Calculated properties

Q: What does DFT (LDA) give for Si3C2Sn in P3m1 (at 4 GPa) (remark: doubtful: the k-mesh, or the interpolation on it, may be too coarse)?
A: The density of states within about 0.2 eV of the Fermi level is 0.301 states/eV per atom.

Task: estimate the DFT-PBE result for Sr₂LaTaAs₄ in C2/m, No. 12 (ε_[010] = -0.5%, uniaxial).
Answer: density of states within about 0.2 eV of the Fermi level 0.205 states/eV per atom, energy relative to the unstrained cell 0.169 meV/atom and uniaxial stress, positive in tension -0.387 GPa

Q: What does DFT-PBEsol give for Pd2NiPtGe4 in Pm (-3% biaxial strain in the (100) plane)?
A: The density of states within about 0.2 eV of the Fermi level is 0.266 states/eV per atom, the energy relative to the unstrained cell is 17.86 meV/atom and the mean in-plane stress, positive in tension is -5.987 GPa.

Task: estimate the rev-vdW-DF2 result for TiSi₃C₃Sn in P3m1, No. 156.
Answer: density of states within about 0.2 eV of the Fermi level 0.375 states/eV per atom, spin polarisation near the Fermi level 30.09 % and largest spin moment on one atom 0.205 μB

Task: estimate the DFT-PBEsol result for Mn2OSe in R-3m.
Answer: density of states within about 0.2 eV of the Fermi level 0.444 states/eV per atom, mean Fermi velocity 3.742 10⁵ m/s, spin polarisation near the Fermi level 7.19 % and largest spin moment on one atom 3.501 μB

Q: What does DFT-PBE give for Ti3VB4 in Pm?
A: The density of states within about 0.2 eV of the Fermi level is 0.491 states/eV per atom.

Task: estimate the DFT-PBEsol result for WTaCSi in R3m, No. 160.
Answer: density of states within about 0.2 eV of the Fermi level 0.682 states/eV per atom and mean Fermi velocity 4.448 10⁵ m/s

Task: estimate the optB88-vdW result for SnSi3CGe3 in Pm.
Answer: density of states within about 0.2 eV of the Fermi level 0.137 states/eV per atom

Q: What does DFT (r2SCAN) give for V₂O₅ in I4/mmm, No. 139?
A: The density of states within about 0.2 eV of the Fermi level is 0.218 states/eV per atom.

Task: estimate the DFT-PBEsol result for gamma TiAl (at 3 GPa).
Answer: density of states within about 0.2 eV of the Fermi level 0.895 states/eV per atom and mean Fermi velocity 3.718 10⁵ m/s

Task: estimate the AM05 result for h-TiAl₂.
Answer: density of states within about 0.2 eV of the Fermi level 0.438 states/eV per atom

Q: What does revPBE give for 2H-Ag?
A: The density of states within about 0.2 eV of the Fermi level is 0.289 states/eV per atom and the mean Fermi velocity is 13.39 10⁵ m/s.

Q: What does DFT (LDA) give for D023 HfAl₃ (ε_[001] = -2%, uniaxial)?
A: The density of states within about 0.2 eV of the Fermi level is 0.292 states/eV per atom.

Q: What does DFT (r2SCAN) give for CsCl-type ZrRu?
A: The density of states within about 0.2 eV of the Fermi level is 0.258 states/eV per atom and the mean Fermi velocity is 7.451 10⁵ m/s.

Q: What does DFT-PBE give for rock-salt AlAs in Fm3̄m, No. 225?
A: The density of states within about 0.2 eV of the Fermi level is 0.396 states/eV per atom and the mean Fermi velocity is 7.462 10⁵ m/s.

Task: estimate the DFT (r2SCAN) result for AuIn₂Sn₂ in Aea2, No. 41 (remark: doubtful).
Answer: density of states within about 0.2 eV of the Fermi level 0.383 states/eV per atom